Within DFT (r2SCAN), tetragonal HfTaSb (No. 139) (remark: metallic, and in good metals electrons carry most of the heat) is found to have a K/G of 3.40, a compressional wave velocity of 3.92 km s⁻¹, a S-wave velocity V_S of 1.80 km s⁻¹, an average elastic wave velocity v_m of 2.03 km s⁻¹, a Debye temp. of 220 K and a minimum lattice thermal conductivity of 0.55 W/m·K.